DFT results

r2SCAN+rVV10 run on a-InGaZnO₄ surface, OH coverage 6.9 nm⁻², etch step *In + *OH + HF(g) + H2O(g) → *In-F + H2O(g) + H2O(g) (HF turning OH into H2O, with H2O as the proton's relay, with its F going to In), 1.16 nm² surface cell (remark: one patch of a glass that a learned potential made; the saddle covers only a later part of the step; the surface is metastable, as it has a lower form) finished: indium-fluorine distance in the transition-state geometry, for the bond that forms = 2.85 Å, O-H distance at the transition state (a bond that the reaction forms, shorter of two) = 1.00 Å, O-H distance at the transition state (a bond that the reaction forms, longer of two) = 1.01 Å, F-H separation at the saddle point (bond broken in the reaction) = 1.47 Å, O-H separation at the saddle point (bond broken in the reaction) = 1.68 Å, O-In separation at the saddle point (bond broken in the reaction) = 2.23 Å
r²SCAN run on O-site F dopant in amorphous InGaZnO (In/Ga/Zn = 2/1/1), charge -1, as a fluoride ion, with two electrons trapped near it, with F bonded to In at 2.24 Å, Zn at 2.25 Å, In at 2.26 Å, In at 2.40 Å (remark: a learned potential made the glass) finished: wavenumber of the highest harmonic normal mode of the defect in a frozen host = 340 cm^-1, Bader effective charge of that F = -0.81 e
r2SCAN + Boltzmann transport with a constant mean free path run on NaSn5 (P-421m), r2SCAN structure (remark: this method missed its lab check; so anisotropic that a polycrystal's value can lie far from the mean) finished: Hall carrier concentration nH at 295 K (from the magnitude of the mean RH) = 0.303 ×10²² cm⁻³, 295 K Hall mobility per nm of MFP = 6.69 cm²/Vs
r²SCAN run on MoSi₂ (I4/mmm, no. 139), free-standing (001) nanofilm (thickness 0.78 nm), 6-atomic-layer slab, Si-terminated on both sides, unrelaxed spacing of 1.29 Å to the subsurface Mo layer, ordered N adlayer of 9.7 atoms/nm² on the top surface finished: N(EF) per atom of the conductor = 0.523 states/(eV atom)
BEEF-vdW on rescaled rev-vdW-DF2 geometries run on substitutional As atom in the top layer of Ru(0001) (remark: the same calculation in rev-vdW-DF2 missed its lab check on pure metals) finished: formation energy of substitutional As at the Ru site relative to AsH₃(g) − 3/2 H₂(g) and Ru(s) = -2.07 eV, energy change on moving the impurity to this site from an equivalent site 4.2 Å below the surface = -2.14 eV
r²SCAN run on ThCr2Si2-type BaRh₂As₂ (I4/mmm, no. 139), cell and coordinates from the r²SCAN meta-GGA finished: average Fermi velocity = 4.99 ×10⁵ m/s
harmonic transition-state theory on RPBE//rev-vdW-DF2 run on Ti(CH₃)* → Ti(CH₂)* + H* on the Si-terminated C54-TiSi₂(111) surface (remark: the barrier may be too low, as DFT didn't follow the whole path) finished: decadic logarithm of the forward rate coefficient in s⁻¹ at 200 °C = -2.0, decadic logarithm of the forward rate coefficient in s⁻¹ at 300 °C = 0.3, decadic logarithm of the forward rate coefficient in s⁻¹ at 400 °C = 1.9, log10 of the reverse rate coefficient in s⁻¹ per surface site at 300 °C, for unit coverages of the reacting species = 6.4
CCSD(T)//PBE0-D3(BJ) run on the gas-phase reaction RhCp(CO)(NCMe) → RhCp(NCMe) + CO, NCMe: acetonitrile (remark: not checked against measurements) finished: bond-breaking enthalpy at 298 K = 220.4 kJ/mol
GGA-PBEsol run on zinc at the coincidence-lattice interface of ruthenium (0001) with the nitrogen-terminated (111) face of TiN, Γ = 1/1.01 atoms/nm², 16:13 interface supercell, twisted by 13.9°, TiN lattice strained 0.3% and 0.3% (remark: not checked against measurements; an idealized interface, with no sites tried inside the TiN) finished: segregation energy at the preferred site with respect to the substitutional position in bulk Ru (negative = exothermic) = -0.84 eV
transition-state theory on ωB97M-V//r2SCAN+rVV10 run on model native oxide of W: a-WO₃, 4.1 OH nm⁻², reaction OH* + BuPO3H2 → O2P(OH)Bu* + H2O (BuPO3H2 = butylphosphonic acid), at a gas pressure of 10 Pa, in a 1.46 nm² simulation cell (remark: r2SCAN+rVV10 missed its lab check on sticking probabilities; an upper limit; from a constrained structure, not a true saddle; one patch of a glass that a learned potential made; with estimated vibrations) finished: log10 of the site-normalized net reaction rate in s⁻¹ at 150 °C, with competing channels neglected = -0.5, log10 of the site-normalized net reaction rate in s⁻¹ at 250 °C, with competing channels neglected = 1.2, log10 of the site-normalized net reaction rate in s⁻¹ at 350 °C, with competing channels neglected = 0.5, log10 of the site-normalized net reaction rate in s⁻¹ at 450 °C, with competing channels neglected = -0.1
ωB97M-V/SMD//B3LYP-D4 run on conversion of H₂O + Sn(OH)₃(OSnF(OH)₂) to SnF(OH)₃ + Sn(OH)₄ in water, pure water as a continuum only, non-dissociated solutes at 1 mol/L (remark: checked against only a few measurements) finished: Gibbs free energy of reaction at 25 °C = -7.9 kJ/mol, Eel(products) − Eel(reactants) = 19.7 kJ/mol
r2SCAN+rVV10 run on ClF₃ on F-terminated monoclinic ZrO₂(-111), 18.0 F per nm², molecular adsorbate, areal density 0.75 nm⁻² (remark: partly dissociated, with a bond stretched by over 18%; the surface is metastable, as it has a lower form; a bond of the surface opens) finished: shortest F(adsorbate)-Zr(surface) bond length = 2.13 Å, largest change in Cl-F bond length on adsorption = 0.317 Å
r2SCAN+rVV10 run on bare TiN(100), reaction C6H6 → C6H5* + H* (by C-H scission, with the H going to the surface's N), 1.16 nm² cell (remark: not checked against measurements; its electronic state is in doubt) finished: adsorbed-product state energy with respect to the isolated reactants = 0.59 eV
LC-ωPBE-D3(BJ)/SMD//B3LYP-D4 run on aqueous-phase scission of the scandium–nitrogen bond in Sc(OH)₂(H₂O)-NHSc(OH)₂(H₂O) (a molecular model for ScN) by H₃PO₄, 3 extra explicit H2O, [etchant] = 1 M, incoming ligand coordinates to the metal first (remark: this method missed its lab check; includes the metal's uptake of water; the metal may hold too few waters; forms with a further bridge, which can be much lower, were left out) finished: reactant-complex free energy at 25 °C, referenced to the free reactants = -100.2 kJ/mol, ΔG of TS1 for Sc-O bond formation at 25 °C with respect to the separate reactants = -93.7 kJ/mol, relative Gibbs energy of intermediate 1 (bond intact, new group other than H2O on the metal center, 25 °C, separated reactants = 0) = -134.8 kJ/mol, Gibbs free energy of TS2 (Sc–O bond formation) relative to the separated reactants at 25 °C = -103.5 kJ/mol, G(INT2) − G(separated reactants) at 25 °C (bond intact, new non-aqua ligand on the metal) = -138.8 kJ/mol, relative Gibbs energy of the post-reaction complex (25 °C, separated reactants as zero) = -193.2 kJ/mol
ωB97M-V//r2SCAN+rVV10 run on AlN(10-10) with one NH₂ on each top Al and one H on each top N, with adsorbed HCl, molecular adsorbate, areal density 1.08 nm⁻² (remark: not checked against measurements; at best metastable, as a reacted form is lower in r2SCAN+rVV10) finished: adsorbate binding energy Eb (more negative = stronger binding) = -0.18 eV
ωB97M-V//ωB97X-D3(BJ) run on product complex of the gas-phase silylation RuCp2 + SiH4 → Ru(SiH3)Cp + CpH, in the singlet electronic state (remark: not checked against measurements) finished: H − H(separated reactants) at 298 K = 48.4 kJ/mol
r2SCAN+rVV10 run on H/Si(001)-(2×1), band of the twist of SiH2 bonded to two Si (2 modes per cell) at the reacting site before the step H* + H* → H2(g) (with both atoms from the first of two neighbouring top atoms that aren't dimerised (SiH-H and SiH-H); each site atom also has an outer H), cell area 2.4 nm² finished: lowest harmonic frequency in the band = 602 cm^-1, highest harmonic frequency in the band = 606 cm^-1
harmonic transition-state theory on rev-vdW-DF2 run on reaction Al(iPr-amd)(CH3)2* → Al(iPr-amd)(CH3)* + CH3* on Al/Ni-terminated NiAl(110), iPr-amd: N,N'-diisopropylacetamidinate (remark: this method missed its lab check on barriers) finished: decadic logarithm of the forward rate coefficient in s⁻¹ at 200 °C = 9.3, decadic logarithm of the forward rate coefficient in s⁻¹ at 300 °C = 9.4, decadic logarithm of the forward rate coefficient in s⁻¹ at 400 °C = 9.5, log10 of the reverse rate coefficient in s⁻¹ per surface site at 300 °C, for unit coverages of the reacting species = 8.1, log10 of the reaction probability per gas-surface collision at 300 °C = -2.2
scalar-relativistic Hartree-Fock run on isolated system of one neutral vanadium atom and one neutral iridium atom, collision: head-on, energy: CM frame, electronic state: lowest found (remark: not checked against measurements) finished: minimum approach distance at an energy of 300 eV = 0.851 Å, minimum approach distance at an energy of 1000 eV = 0.637 Å, minimum approach distance at an energy of 3000 eV = 0.4568 Å
r2SCAN+rVV10 on rev-vdW-DF2 geometries run on bare Cu(111), ordered monolayer of the sulfonic acid C4H10O3S (R-SO3H → RSO3* + ½ H2, R = butyl), 4.55 molecules per nm², 1 per cell (remark: not checked against measurements) finished: reaction energy per molecule relative to the uncoated surface and gas-phase molecules (negative = favorable) = -1.51 eV, surface work function prior to functionalisation = 4.94 eV
PBEsol + defect scattering theory run on RuAl (Pm-3m, no. 221), point defect Ru_Al (remark: not checked against measurements) finished: residual resistivity per atomic percent in the dilute limit = 6.25 μΩ cm per at.%
HSE06 ΔSCF on r2SCAN+rVV10 geometries run on hydroxylated monoclinic HfO2(-111), with 2.3 terminal OH and 2.3 bridging OH per nm², surface Hf atom (bonded to 7 O; 1.8 Å below the adsorbate-free surface's top heavy atom) beside reacted CF3COOH (split into C2F3O2 (on Hf) and H (on O)), coverage 0.76 per nm² (remark: its lab check passed, but had no case like this; other products may be lower; less sure for a transition metal in a compound) finished: hafnium 4f7/2 core-electron binding energy shift (ΔCEBE) from the same level in the substrate = 0.19 eV
HSE run on zincblende AlAs, point defect Ge_As (remark: not checked against measurements) finished: q_min (lowest stable charge state) = -1 e
PBEsol + transition-state theory with r2SCAN vibrations run on Rh₂Si (Pnma, no. 62), paired Rh and Si vacancies (remark: the same calculation in r2SCAN missed its lab check on diffusion in compounds; a lower path may exist) finished: log10 of the defect diffusion coefficient along the b axis in cm²/s at 300 °C = -11.6
GGA-PBEsol run on amorphous SiO₂ slab bearing 4.1 OH per square nanometer of surface, band of the symmetric Si-Cl stretch of Cl bonded to Si (mixed with the skeletal bend at Si bonded to C, two Cl and O; one mode per cell) at the reacting site after the step O-H* + Si(nPr)Cl3 → O-Si(nPr)Cl2* + HCl, cell area 1.5 nm² (remark: one small patch, and a learned potential made the glass; the product may have lower forms) finished: avg. bond length (stretching bonds) = 2.060 Å
CCSD(T)//ωB97X-D3(BJ) run on the gas-phase dissociative ionization e⁻ + InH2(NEtMe) → InH2⁺ + NEtMe + 2 e⁻ (remark: not checked against measurements) finished: thermochemical threshold at 0 K = 9.47 eV
harmonic transition-state theory on r2SCAN+rVV10//rev-vdW-DF2 run on the reaction CH3C* + O* → CH2C* + OH* on W(110) (remark: the same calculation in rev-vdW-DF2 missed its lab check on barriers) finished: common logarithm of the rate constant of the forward reaction in s⁻¹ per site, at 200 °C and unit coverages = -5.5, common logarithm of the rate constant of the forward reaction in s⁻¹ per site, at 300 °C and unit coverages = -2.4, common logarithm of the rate constant of the forward reaction in s⁻¹ per site, at 400 °C and unit coverages = -0.2, log10 of the reverse rate coefficient in s⁻¹ per surface site at 300 °C, for unit coverages of the reacting species = 8.8
r²SCAN run on Fe-doped tetragonal (P42/nmc) HfO₂ with Fe on 12.5% of cation sites and compensating vacancies on 3.12% of O sites, σ = 0, single SQS configuration, Hf₂₈Fe₄O₆₂ (remark: not checked against measurements; the tetragonal cell is distorted, and is tetragonal only on average) finished: smallest of the three pseudocubic lattice parameters = 5.050 Å, pseudocubic lattice parameter bpc, with apc ≤ bpc ≤ cpc = 5.086 Å, longest pseudocubic lattice parameter = 5.127 Å
r²SCAN run on amorphous Ga2O3, O atom (bonded to 3 Ga; 2.64 Å from the defect) at an O vacancy holding one H (charge -1; as H on metal; the missing O was bonded to 3 Ga; nearest metals Ga at 1.7 Å, Ga at 1.8 Å, Ga at 2.5 Å, Ga at 3.0 Å and Ga at 3.7 Å) (remark: such values missed their lab check; a learned potential made the glass; metals trap two of the electrons, and in HSE06 such forms are almost never as stable as charge +1) finished: nuclear quadrupole coupling constant C_Q of ¹⁷O = 6.87 MHz, EFG asymmetry parameter η = 0.31
PBE0-D3(BJ)//ωB97X-D3(BJ) run on formation of the IrFCl₂⁺/Cl⁻ ion pair in electron collisions with free IrFCl₃ molecules (remark: not checked against measurements; a ground state's spin is unsure) finished: thermochemical threshold at 0 K = 8.76 eV
ωB97M-V/C-PCM//B3LYP-D4 run on aqueous reaction Si(OCH3)3(CH2OC(O)(CH2CH2CH3)) + H2O → Si(OH)(OCH3)2(CH2OC(O)(CH2CH2CH3)) + CH3OH, pure water as a continuum only, non-dissociated solutes at 1 mol/L (remark: checked against only a few measurements) finished: Gibbs free energy of reaction at 25 °C = -15.6 kJ/mol
r2SCAN + transition-state theory run on O vacancy with two H inside, in amorphous GaZnO (cation ratio Ga:Zn = 1:5), avg. over sites (remark: a learned potential made the glass; not checked against measurements) finished: log₁₀(k/s⁻¹), 2 M–H → M–H + hydroxyl via the lowest barrier, charge state 0, 100 °C = -10.1, log₁₀(k/s⁻¹), 2 M–H → M–H + hydroxyl via the lowest barrier, charge state 0, 250 °C = -3.5, log₁₀(k/s⁻¹), 2 M–H → M–H + hydroxyl via the lowest barrier, charge state 0, 400 °C = 0.2